crystal; case; functional; remark; result
P63/mmc Ho(0001) on Cmc21 HfGeTe4(010); -; r2SCAN+rVV10; -; "shortest distance across 2.79 Å; interface dipole -0.80 eV"
Ca₅Ge₃/Ge(100) metal-semiconductor junction; -; r2SCAN with HSE06 band edges; -; "electron barrier 0.38 eV; hole barrier 0.28 eV"
Ta₂AlC/6H-SiC(0001̄) metal-semiconductor junction; -; DFT-r2SCAN; -; interface energy 0.62 J/m²
WN(101̄2) (P6̄m2) with a LaLuO₃(100) (Pnma) overlayer; -; r2SCAN+rVV10; "an idealized interface; this method failed its lab check"; "inverse interface capacitance with frozen ions -0.5 m²/F; added equivalent oxide thickness with frozen ions -0.2 Å"
Sc3In on c-BN(110); -; DFT-r2SCAN; -; interface energy 1.00 J/m²
In₂O₃(100) (Ia3̄) with a Nb₃Si(100) (P4₂/n) overlayer; -; r2SCAN+rVV10; -; shortest distance across 1.71 Å
LaScO₃–PbHf₀.₅Ge₀.₅O₃ heterointerface on a (001) LaScO₃ substrate; -; a dielectric-dependent hybrid + SOC; -; "hole barrier from the first layer into the second -0.807 eV; calculated first layer's gap 6.168 eV; calculated second layer's gap 3.138 eV"
Sb(0001)/PtCoO₂(011̄2) (delafossite structure); -; r2SCAN+rVV10; -; spacing 1.94 Å
monolayer WSeTe stacked on monolayer MoTe₂; -; r2SCAN+rVV10 with HSE06 band edges; this method failed a lab check: barrier for holes; hole barrier from the lower sheet into the upper -0.371 eV
Pt substituting for Ti at the TiN(001)/Si(001) interface; 1.35×10¹⁴ cm⁻²; DFT-HSE06; "a coarse k-mesh; an idealized interface; the same calculation in r2SCAN failed its lab check"; shift of the electron barrier (doped less clean) 0.16 eV
Bi₂O₂Se(101) (I4/mmm) with a SnSe₂(0001) (P3̄m1) overlayer; -; r2SCAN+rVV10; -; "work of separation 0.32 J/m²; shortest distance across 3.30 Å; interface dipole 0.73 eV"
Pm-3m TiRu(110) on Fm-3m Ir(110); -; r2SCAN+rVV10; -; "work of separation 5.63 J/m²; shortest distance across 2.45 Å; contact potential -0.56 eV"